Simulation summary

the reaction CH2OH* → CHOH* + H* on Si-terminated IrSi(011) (axes b < a < c) / r2SCAN+rVV10//rev-vdW-DF2 (remark: the same calculation in rev-vdW-DF2 missed its lab check) / forward activation barrier from the adsorbed reactant 0.66 eV
Si(100)-(2×1) with one NH2 and one H on each dimer (NH2 all on the same side of the row) and adsorbed HBr, associative (non-dissociative) adsorption at 0.85 nm⁻² / r2SCAN+rVV10 (remark: at best metastable, as a reacted form is lower in r2SCAN+rVV10) / smallest interatomic distance between non-bonded adsorbate H and surface H atoms 1.70 Å / largest change in Br–H bond distance upon adsorption 0.024 Å
organosilicate glass (SiCOH) with one methyl group to three Si (modelled as Si30C10O55H30), reaction Si-CH3 + HCl → Si-Cl + CH4 of one molecule with one Si-CH3 bond, at one 1.84 Å bond picked as typical, with the attacked Si bonded to 3 O and 1 C, and the leaving C to 3 H and 1 Si at angles of 107°, 113° and 114° to the bond, in the product / r2SCAN+rVV10 (remark: the glass is a bond-switching model) / distance between the attacked Si and the Cl of the molecule 2.03 Å
CH3C* → CH2C* + H* on Rh(211) / optB88-vdW//rev-vdW-DF2 (remark: not checked against measurements) / reaction energy E_rxn, non-interacting separate adsorbates 0.05 eV
a-InGaZnO4 (6.9 OH/nm²), C atom (in C2H5; bonded to 2 H and C, and to Ga of the surface) of reacted AlEt3 (split into C4H10Al (on O) and C2H5 (on Ga)), adsorbed at a surface density of 0.86 × 10¹⁴ per cm² / PBEsol ΔSCF on r2SCAN+rVV10 geometries (remark: not checked against measurements; one small patch, and a learned potential made the glass; the surface is metastable, as it has a lower form; other products may be lower) / ΔE_B(C 1s) with C bonded to 2 H, C and Al in gas-phase AlEt3 as zero -0.60 eV
polar tetragonal (P4mm) PbTiO3(001) slab between the (001) faces of two short-circuited vanadium electrodes, 16 cation planes thick, ending in TiO2 below and PbO above, bcc V strained to fit the film, abrupt single-domain model, polarized away from the top interface / PBEsol on r2SCAN+rVV10 geometries (remark: the same calculation in HSE06 missed its lab check; the electrode is strained by up to 7.9%; sensitive to the k-mesh; carriers spilled into the film in r2SCAN+rVV10, so barriers and fields reflect a pinned band edge, not the interface) / electron Schottky barrier height with polarization pointing away from the interface 0.00 eV / conduction-band offset from the electrode Fermi level (P toward the interface) -0.32 eV / hole SBH at the interface on the tail side of the polarization vector 1.67 eV / E_F − E_V at the interface that the polarisation points towards 1.98 eV
N at the Σ9 (111)/(-1-15)[1-10] asymmetric tilt grain boundary in fcc Cu, one solute atom per 1.00 nm² / DFT-r2SCAN (remark: not checked against measurements) / segregation energy of the interstitial solute to the free surface, referenced to an interstitial site in bulk Cu, most favourable site on either fracture surface (negative favours segregation) -1.59 eV
(2×2) phase of fcc-site O on Ir(111) at 1/4 ML coverage, C atom (bonded to 3 H and Si; one of 3 alike) of intact adsorbed SiMe3(OMe), adsorbed at a surface density of 0.98 × 10¹⁴ per cm² / RPBE ΔSCF on r2SCAN+rVV10 geometries (remark: its lab check passed, but had no case like this; a bond of the surface opens; the hole is probably overscreened in this small cell) / BE(C 1s) relative to the Fermi edge with single-line experimental calibration 284.52 eV